First-principles data

Calculations on Ag2CdSnS2Se2 (Fmm2) with r2SCAN meta-GGA yield a lowest zone-centre optic mode frequency (negative when imaginary) of 28.41 cm^-1.

Calculations on Sr3InO (Pm-3m) (cell parameters taken from Ba3InO) with HSE06 hybrid DFT yield a lowest zone-centre optic mode frequency (negative when imaginary) of -75.30 cm^-1.

With HSE06 hybrid DFT, we obtain for Li2BaMg2Ga2 (R-3m) a lowest zone-centre optic mode frequency (negative when imaginary) of 64.16 cm^-1.

With r2SCAN meta-GGA, we obtain for ordered Cd0.25Zn0.75O (P-4m2) a lowest zone-centre optic mode frequency (negative when imaginary) of 64.30 cm^-1.

Calculations on ZrSn (Cmcm) with HSE06 hybrid DFT yield a lowest zone-centre optic mode frequency (negative when imaginary) of 64.23 cm^-1.

Calculations on Cd5S2Se3 (Imm2) with GGA-PBEsol yield a lowest zone-centre optic mode frequency (negative when imaginary) of 34.21 cm^-1, an orientation-averaged phonon thermal conductivity at 300 K of 7.903 W/m-K and an orientation-averaged phonon thermal conductivity at 300 K for isotopically pure material of 8.106 W/m-K.

Calculations on cadmium gallium oxide (P-42m) ((001) plane strained biaxially by +2.4%, remaining dimensions unchanged) with r2SCAN meta-GGA yield a lowest zone-centre optic mode frequency (negative when imaginary) of 91.24 cm^-1, an average high-frequency dielectric constant of 3.602 and a directionally averaged long-wavelength refractive index of 1.898.

Calculations on Fr6H2BrCl3 (Cm) (+3% (100) biaxial strain) with r2SCAN meta-GGA yield a lowest zone-centre optic mode frequency (negative when imaginary) of 21.08 cm^-1, an average high-frequency dielectric constant of 2.592 and a directionally averaged long-wavelength refractive index of 1.610.